Calculated properties

* NaScSe$_2$ [R$\bar{3}$m]: r²SCAN E$_{rel}$ (chalcopyrite) 225 meV atom⁻¹
* NaInSe$_2$ [R$\bar{3}$m]: r²SCAN E$_{rel}$ (chalcopyrite) 9 meV atom⁻¹
* NaScTe$_2$ [R$\bar{3}$m]: r²SCAN E$_{rel}$ (chalcopyrite) 212 meV atom⁻¹
* RbIrS$_2$ [R$\bar{3}$m]: r²SCAN E$_{rel}$ (chalcopyrite) 146 meV atom⁻¹
* α-AgGaO$_2$: r²SCAN E$_{rel}$ (chalcopyrite) 88 meV atom⁻¹